{"formula": "orthorhombic Ba3Mg4Sn4", "sg": "Immm", "xc": "r2SCAN meta-GGA", "elastic shear modulus [GPa]": 30.7, "Young's modulus of elasticity [GPa]": 72.8, "Poisson coefficient": 0.18, "density [g cm⁻³]": 4.83, "hydrostatic bulk modulus [GPa]": 38.3, "universal anisotropy index A^U": 0.24}
{"formula": "Ti2Fe3Ge", "sg": "R-3m", "xc": "r2SCAN meta-GGA", "net spin moment [μ_B/atom]": 0.7}
{"formula": "CaHfSb2", "sg": "R3m", "xc": "r2SCAN+rVV10", "ωp [eV]": 2.78, "√⟨v_F²⟩ [×10⁵ m/s]": 6.11, "ρλ [×10⁻¹⁶ Ω m²]": 40.2, "minimum plasma frequency [eV]": 2.59, "maximum plasma frequency [eV]": 2.88, "resistivity scaling figure of merit ρλ for the best axis [×10⁻¹⁶ Ω m²]": 37.3}
{"formula": "monoclinic Ag5AuTe3", "sg": "C2/c", "xc": "r2SCAN meta-GGA", "DOS at EF with SOC [per eV per atom]": 0.04}
{"formula": "TaW7", "sg": "R-3m", "xc": "r2SCAN meta-GGA", "elastic shear modulus [GPa]": 145, "Young's modulus of elasticity [GPa]": 377, "Poisson coefficient": 0.30, "density [g cm⁻³]": 18.9, "hydrostatic bulk modulus [GPa]": 307, "universal anisotropy index A^U": 0.05}
{"formula": "triclinic C34H24N6O10Zn2", "sg": "P-1", "xc": "r2SCAN+rVV10", "volume [A^3/atom]": 10}
{"formula": "Cs3Au3Tl", "sg": "C2/m", "xc": "r2SCAN meta-GGA", "DOS at EF [per eV per atom]": 0.27}
{"formula": "tetragonal Na6CdO4", "sg": "P42/nmc", "xc": "r2SCAN shifted to the HSE06 gap", "RI (long-wavelength limit)": 1.73, "clamped-ion dielectric permittivity ε(∞)": 3.00, "index of refraction n for 589 nm light": 1.81, "birefringence in the long-wavelength limit": 0.035, "Δn(589 nm)": 0.035, "Abbe no.": 9.5}